Simulation summary

ordered ZnSe0.5S0.5 (P3m1), (01-12) facet, terminated by half a layer of Zn, with S beneath, from the bulk band edges
functional: r2SCAN
ionization energy: 5.98 eV

rorisite (calcium chlorofluoride), (001) facet, Cl-terminated, with Ca beneath, from the bulk band edges
functional: HSE06
ionization energy: 9.02 eV

Cu3Sn(PO4)4 (Pm), (100) facet, terminated by 3 O, with Cu beneath, from the bulk band edges
functional: r2SCAN
ionization energy: 7.98 eV

PbVO3Cl (Pnma), (100) surface, ending in Pb over O, from the bulk band edges
functional: HSE06
ionization energy: 6.89 eV